Simulation summary

N on an outer site of S in free-standing monolayer TiS3 | dielectric-dependent range-separated hybrid r2SCAN | upper end of the range of stable charges: 0.00 e | lower end of the range of stable charges: -1 e
gas-phase dissociative electron attachment e⁻ + Rh(Me-amd)(C2H4)2 → Rh(C2H4)2 + Me-amd⁻, Me-amd: N,N'-dimethylacetamidinato | PBE0-D3(BJ)//ωB97X-D3(BJ) (remark: not checked against measurements) | minimum energy thermochemically required for the reaction at 0 K: 1.56 eV
InGaZnO₄ (P2/m), Os(Ga), Ga and Zn ordered in rows, charge +2, spin 1/2, about Cs symmetry, nucleus: O with 1 Os at 1.82 Å, 1 Ga at 2.01 Å and 1 Zn at 2.15 Å, 1.82 Å from the atom with the most spin, mean of 2 alike | PBEsol on HSE06 geometries | isotropic ¹⁷O hyperfine constant A_iso: -2.87 MHz | uniaxial hyperfine constant b of the oxygen-17 nucleus (A∥ = a + 2b): -19.9 MHz | ¹⁷O nuclear quadrupole coupling e²Qq/h: 6.45 MHz | atomic spin population (Voronoi partitioning): 0.118 electrons
reaction GaS(g) + e⁻ → Ga⁺(g) + S⁻(g) + e⁻ | ωB97M-V//ωB97X-D3(BJ) (remark: not checked against measurements) | minimum energy thermochemically required for the reaction at 0 K: 7.29 eV